Computed values

Within EAM (force field), FeNi9Cu2 (P4/mmm, No. 123) (uniaxially strained by +2.4% along [001]) is found to have a volume of 11.2 Å³ per atom. Within r²SCAN, YIrH6 (R-3m) is found to have a volume of 8.4 Å³ per atom.